Q: What does r2SCAN+rVV10 give for the etch step *NH + HF(g) → F (on 1 Si) + *NH-H (HF splitting its H-F bond; once the site has reacted with 1 HF) on β-Si3N4(0001) (clean surface) (computational cell spanning 1.50 nm² in the surface plane) (remark: not checked against measurements; no saddle was found; the barrier from the intact adsorbed state is unknown; the surface is metastable, as it has a lower form)?
A: The activation energy E_a referenced to the path's starting point is 0.00 eV.

Q: What does DFT-r2SCAN give for the extrinsic Frank partial in cubic GaAs (F-43m) (Burgers vector 1/3⟨111⟩, line along ⟨110⟩, fault plane (111), core structure: 5/7 ring, with every atom fourfold, dipole array with cores 20 Å apart) (remark: not checked against measurements)?
A: The minimum Voronoi atomic volume deviation from the bulk value in the As dislocation core is -11.0 % and the max. ΔV/V_bulk of the atomic Voronoi cells at the As core is 10.3 %.

Q: What does ωB97X-D3(BJ) give for the gas-phase reaction Ru(tmm)(CO)2 + Si(OOH)(OSiH3)3 → RuH(OOSi(OSiH3)3)(tmm)(CO)2 (second reactant: a molecular model of a hydroperoxide; surface modeled: silica; tmm: trimethylenemethane)?
A: The ΔS‡(298 K, 1 bar) relative to separated reactants on the singlet surface is -207.6 J/(mol K) and the zero-point energy correction to the activation enthalpy from separated reactants (singlet pathway) is -9.3 kJ mol⁻¹.

Task: estimate the RPBE result for an isolated Ru adatom on W(110) under 3% biaxial tensile strain (remark: the same calculation in r2SCAN+rVV10 missed its lab check on metal adatoms).
Answer: adsorption energy relative to the free atom (negative = bound) -6.266 eV